DFT results

crystal  system  functional  lower end of the Rh–Rh bond-length range [angstrom]  largest bond length d(Rh–Rh) [angstrom]  distance from surface Rh to the bonded Ta atom of the adsorbate [angstrom]
uncovered (111) face of rhodium  surface Rh atom (bonded to 9 Rh, and to Ta of the adsorbate; level with the adsorbate-free surface's top heavy atom) beside intact adsorbed TaF5, adsorption density 1.01 nm⁻²  r2SCAN+rVV10  2.66  2.71  2.65